## rhombohedral LaIBr in R3m
r²SCAN+D4 results
bulk modulus K: 17 GPa